DFT results

| Compound | Symmetry | Functional | Remark | net spin moment [μ_B/atom] |
|---|---|---|---|---|
| trigonal CuFeF<sub>6</sub> | P312 | r2SCAN | - | 0.38 |
| rhombohedral BaInI<sub>3</sub> | R3c | r2SCAN+rVV10 | - | 0.00 |
| tetragonal SrBe(CN<sub>2</sub>)<sub>2</sub> | I4/mcm | r2SCAN | - | 0.00 |
| orthorhombic RbSb<sub>2</sub>O<sub>3</sub>Br | Fmm2 | r2SCAN+rVV10 | - | 0.00 |
| hexagonal YSF (yttrium fluorosulfide) | P6<sub>3</sub>mc | r2SCAN | - | 0.00 |
| HgIn2Se4 | I-4 | PBE | - | 0.00 |
| Cr4CoGaGe2 | I4/mcm | r2SCAN | the magnetic order is undecided | 0.22 |
| trigonal Mg<sub>2</sub>GeTeBr<sub>4</sub> | P-3m1 | r2SCAN+rVV10 | - | 0.00 |
| CaPtF6 | R-3 | r2SCAN+U | - | 0.00 |
| hexagonal Y<sub>4</sub>Fe<sub>4</sub>Co<sub>12</sub>B<sub>3</sub>C | P-6m2 | r2SCAN | the magnetic order is undecided | 0.00 |
| H3Br4O2Cl | P1 | optB86b-vdW | - | 0.00 |
| In3AlTe6 | Cm | r2SCAN | - | 0.00 |
| monoclinic POBrCl<sub>4</sub> | Cm | optB86b-vdW | - | 0.00 |
| cubic PaO<sub>2</sub>H | Fm-3m | r2SCAN | - | 0.00 |
| orthorhombic KTiF<sub>4</sub> | Cmcm | r2SCAN+rVV10 | - | 0.00 |
| tetragonal CsSr<sub>2</sub>Cl<sub>5</sub> | P4/mmm | r2SCAN+rVV10 | - | 0.00 |
| tetragonal Fe<sub>2</sub>HF<sub>7</sub> | I4<sub>1</sub>md | r2SCAN+U | - | 0.00 |
| orthorhombic K<sub>2</sub>Tl<sub>4</sub>Cu<sub>3</sub>Cl<sub>10</sub> | Pmm2 | r2SCAN+rVV10 | the magnetic order is undecided | 0.05 |
| rhombohedral GdYI<sub>6</sub> | R3 | r2SCAN+rVV10 | - | 0.88 |
| RhIn2 | P4/mmm | r2SCAN | - | 0.00 |
| rhombohedral CaNiF<sub>6</sub> | R-3m | r2SCAN | - | 0.00 |
| tetragonal Na<sub>4</sub>LiTe<sub>3</sub> | I4/mcm | r2SCAN+rVV10 | - | 0.00 |
| triclinic RbGaSn<sub>2</sub>S<sub>6</sub> | P1 | r2SCAN+rVV10 | - | 0.00 |
| trigonal RbAgMnF<sub>7</sub> | P-31c | r2SCAN+U | - | 0.00 |